crystal  symmetry  system  theory  remark  isotropic ⁹¹Zr hyperfine coupling a [MHz]
monoclinic ZrO2  -  pair made of an O vacancy and Ga substituting for Zr, charge +2, spin 1/2, on the O site with 3 Zr at a mean 2.09 Å, about C1 symmetry, nucleus: Zr with 7 O at 2.04 to 2.28 Å, 4.7 Å from the atom with the most spin  DFT-HSE06  the isotropic part is numerically unsure by about 3 MHz; the isotropic part lacks core polarization  -3.01
HfZrO4 (hafnium zirconium oxide)  Pc  pair made of H in an interstitial position and Mg substituting for Hf, polar orthorhombic phase, Hf and Zr in alternate (001) planes, charge 0, spin 1/2, about C1 symmetry, nucleus: Zr with 7 O at 2.02 to 2.28 Å, 2.27 Å from the atom with the most spin  DD-PBE0 on HSE06 geometries  this charge is never the stable one; the isotropic part is numerically unsure by about 3 MHz; the isotropic part lacks core polarization  8.11